O vacancy with two H inside, in non-crystalline InGaZnO4 by HISS (remark: a learned potential made the glass; not checked against measurements; some of its traps are shallow in r2SCAN, and may ionise in a larger cell) => σ[ε(+2/0)], site-to-site 0.23 eV, standard deviation among sites of the charge-state transition level (+2/0), after any energetically downhill hop in either charge state 0.26 eV